At the EAM (force field) level, PtPd3Ni4 in I4/mmm shows an elastic stiffness coefficient c44 of 84.62 GPa, a Poisson's ratio (Voigt–Reuss–Hill average) of 0.358, a polycrystalline longitudinal sound velocity of 4.473 km s⁻¹, an isotropic aggregate VS of 2.101 km s⁻¹ and a θD from the mean sound velocity of 300.1 K.

At the TM level, Sb substituting for Ir in NbIr in P4/mmm (1 in 16) (remark: doubtful: it includes the strain energy of another functional's geometry) shows a substitution energy of 0.22 eV.

At the r2SCAN+rVV10 level, WMoS2Se2 in Pmc21 shows a CBM effective mass of 0.63 m0.

At the r²SCAN level, LaY5Al4 in P4/mmm shows a lattice parameter along the a axis of 3.586 Å and a c of 20.16 Å.

According to r2SCAN+D3(BJ), NiPdF10 in P-1 has a total magnetic moment per atom of 0.33 μB per atom.

According to PET-OMat-S (machine-learned potential), a Mg3Sc4Rh(110) slab in P4/mmm (9.2 Å thick film) has a surface energy of 1.01 J m⁻².

According to TM, a Cd6S2Se3Te(10-10) slab in P31m (6.4 Å thick film) has a calculated band-gap energy of 1.97 eV.

At the HSE level, the (001) surface of W3GaAl3Ge2 in C2 (13.3 Å film) shows a work function of 4.45 eV.

According to mBEEF, Hf2Ti3MoSi4 in Pm has a density of states N(E) averaged over approximately EF ± 0.4 eV of 0.491 states/eV per atom and an excess enthalpy over a mechanical mixture of P4/m Hf5MoSi4 and P4/m Ti5MoSi4 of 32.32 meV atom⁻¹.

According to N12-SX, the (0001) surface of Mg3YZn3 in P63/m (6.8 Å film) has a work function of 3.66 eV.

According to GGA-PBEsol, La2AgGa10 in C2/m has a density of states N(E) averaged over approximately EF ± 0.4 eV of 0.304 states/eV per atom.

According to r²SCAN, a NbCu2Zn3(110) slab in P4/mmm (8.0 Å thick film) has a surface energy of 1.66 J m⁻².

At the HSE level, a CdNiF4(100) slab in Cmmm (10.4 Å thick film) shows an E_vac − E_CBM of 4.77 eV.

At the HSE level, Sc4AsSe4 in I4/m shows an enthalpy of formation of -1.79 eV atom⁻¹.

At the HSE level, a nanosheet of H2P2ZrO6 shows a calculated width of the largest electronic gap close to EF of 6.158 eV and a calculated E_gap (HOMO-LUMO) of 6.158 eV.

As measured, GeTe (R3m) has an optical gap of 0.8 eV (crystalline, approximate absorption edge, probably Burstein-shifted above the true gap). According to GGA-PBEsol, α-GeTe in R3m has a calculated width of the largest electronic gap close to EF of 0.437 eV and a calculated E_gap (HOMO-LUMO) of 0.437 eV.